Calculated properties

Calculations on the MoNi3(1 0 0) surface (No. 59) (thickness t = 6.2 Å) with PET-OMat-S (machine-learned potential) yield a surface energy of 2.39 J/m².
Calculations on the CoCuAl2(1 0 0) surface (No. 31) (thickness t = 8.3 Å) with EAM (force field) yield a surface energy of 1.30 J/m².
Calculations on the R-niobium pentoxide(1 1 0) surface (No. 12) (thickness t = 11.0 Å) with PBE (remark: doubtful: it includes the strain energy of another functional's geometry) yield a surface energy of 0.54 J/m².
With r2SCAN, we obtain for the WRuO4(0 0 1) surface (No. 113) (thickness t = 5.7 Å) a surface energy of 1.61 J/m².
With rigid-ion Morse (force field), we obtain for the (1 0 0) surface plane of Li2GeO3 (lithium metagermanate) (No. 36) (thickness t = 9.6 Å) a surface energy of 0.73 J/m².
With RPBE+D3, we obtain for the (11-20) surface of trigonal BaSi2 (P-3m1) (8.1 Å film) (remark: doubtful: it includes the strain energy of another functional's geometry) a surface energy of 0.50 J/m².
With vdW-DF, we obtain for the Sc2AlN3(10-10) surface (No. 164) (thickness t = 10.7 Å) (remark: doubtful: it includes the strain energy of another functional's geometry) a surface energy of 3.16 J/m².
With LDA, we obtain for the MgAg(1 1 0) surface (No. 221) (thickness t = 4.6 Å) a surface energy of 1.02 J/m².
With EAM (force field), we obtain for the (110) surface of Ta2W (P4/mmm) (4.6 Å film) a surface energy of 2.09 J/m².
Calculations on the (11-20) surface plane of AgHF2 (silver bifluoride) (No. 166) (thickness t = 3.7 Å) with PBE (remark: doubtful: it includes the strain energy of another functional's geometry) yield a surface energy of 0.13 J/m².
With LDA, we obtain for the (100) surface of β-Ga2O3 (C2/m) (17.9 Å film) (remark: doubtful: it includes the strain energy of another functional's geometry) a surface energy of 0.81 J/m².
Calculations on the Heusler LiAg2Sn(1 1 0) surface (thickness t = 4.6 Å) with PET-OMat-S (machine-learned potential) yield a surface energy of 0.56 J/m².
Calculations on the ordered Sc0.5Al0.5N(11-20) surface (No. 156) (thickness t = 5.0 Å) with PET-OMAD-S (machine-learned potential) yield a surface energy of 1.65 J/m².
Calculations on the (11-20) surface of MgSnN2 (P-6m2) (5.6 Å film) with PET-OMAD-S (machine-learned potential) yield a surface energy of 1.15 J/m².
In experiments on Fe (Im-3m), the mean surface energy is 1.95 J/m² (in ultra high vacuum or helium). Calculations on the hcp iron(0001) surface (thickness t = 9.6 Å) with MEAM (force field) yield a surface energy of 2.11 J/m².
Calculations on the TiSnO4(0 1 0) surface (No. 65) (thickness t = 13.4 Å) with rigid-ion Morse (force field) yield a surface energy of 1.80 J/m².
Calculations on the chalcopyrite-type LiPN2(1 1 0) surface (thickness t = 6.4 Å) with PBE+D3(BJ) (remark: doubtful: it includes the strain energy of another functional's geometry) yield a surface energy of 2.39 J/m².
With PBE, we obtain for the TiSiC2(11-20) surface (No. 156) (thickness t = 4.9 Å) a surface energy of 2.01 J/m².
When TiO2 (brookite, Pbca) is measured, the mean surface energy is 1 J/m² (calorimetry). With PBEsol, we obtain for the (010) surface of brookite TiO2 (Pbca) (9.2 Å film) a surface energy of 1.02 J/m².
In the lab, Ga (Cmce) shows a mean surface energy of 0.77 J/m² (293 K). Calculations on the (0 1 0) surface plane of Ga (gallium) (No. 64) (thickness t = 11.6 Å) with PBE+rVV10L (remark: doubtful: it includes the strain energy of another functional's geometry) yield a surface energy of 1.00 J/m².
With LDA, we obtain for the (100) surface of Ru3Pt (Imm2) (8.1 Å film) (remark: doubtful: it includes the strain energy of another functional's geometry) a surface energy of 3.68 J/m².
In experiments on ZrO2 (tetragonal, P42/nmc), the mean surface energy is 0.9 J/m² (powder, nanostructure, surface enthalpy, nanocrystalline, area from XRD crystallite size, oxide melt solution calorimetry). Calculations on the (100) surface of ZrO2 (P42/nmc) (12.7 Å film) with rigid-ion Morse (force field) (remark: doubtful) yield a surface energy of 2.46 J/m².
With PBEsol, we obtain for the (11-20) surface plane of BiSb (bismuth antimonide) (No. 160) (thickness t = 6.7 Å) a surface energy of 0.51 J/m².
Calculations on the cubic zinc sulfide(1 1 0) surface (thickness t = 11.4 Å) with PBE (remark: doubtful: it includes the strain energy of another functional's geometry) yield a surface energy of 0.43 J/m².
With SevenNet-l3i5 (machine-learned potential), we obtain for the RuCo(10-10) surface (No. 164) (thickness t = 9.2 Å) a surface energy of 3.33 J/m².
Experimentally, Zn (P63/mmc) has a mean surface energy of 0.83 J/m² (solid at melting point). Calculations on the hcp zinc(10-10) surface (No. 194) (thickness t = 9.1 Å) with PBE yield a surface energy of 0.65 J/m².
Calculations on the Y2ScAlO6(11-20) surface (No. 187) (thickness t = 3.5 Å) with PET-OMat-S (machine-learned potential) yield a surface energy of 0.90 J/m².
Experiment gives KCl (Fm-3m) a mean surface energy of 0.11 J/m² (298 K). Calculations on the B2 potassium chloride(1 1 0) surface (thickness t = 15.9 Å) with PET-OMAD-S (machine-learned potential) yield a surface energy of 0.20 J/m².
Calculations on the MoRuGe2(1 0 0) surface (No. 4) (thickness t = 14.7 Å) with LDA (remark: doubtful: it includes the strain energy of another functional's geometry) yield a surface energy of 2.39 J/m².
Experiment gives HfC (phase not stated) a mean surface energy of 1.825 J/m² (1773 K, multiphase equilibrium). Calculations on the (11-20) surface plane of HfC (hafnium carbide) (No. 186) (thickness t = 5.7 Å) with MACE-MPA-0+D3(BJ) (machine-learned potential) yield a surface energy of 2.38 J/m².
When SiO2 (amorphous) is measured, the mean surface energy is 0.26 J/m² (siloxane (Si-O-Si) surface). With MACE-MPA-0+D3(BJ) (machine-learned potential), we obtain for the (001) surface of alpha-cristobalite SiO2 (P41212) (15.8 Å film) a surface energy of 2.08 J/m².
With PBE, we obtain for the (110) surface of SnSiO4 (C2221) (5.3 Å film) a surface energy of 0.38 J/m².